Calculated properties

## melt-quenched amorphous InGaZnO<sub>4</sub> (quench rate 3 K/ps), Zn atom (bonded to 5 O; 2.84 Å from the defect) at interstitial H (charge -1; as H on metal; nearest metals Zn at 1.6 Å, Ga at 2.0 Å, Zn at 2.2 Å, Zn at 2.8 Å and Ga at 2.9 Å)
HSE06 on r2SCAN geometries results
remark: such values missed their lab check; a learned potential made the glass; usually not the lowest form at this charge
⁶⁷Zn quadrupolar coupling constant C_Q: 17.2 MHz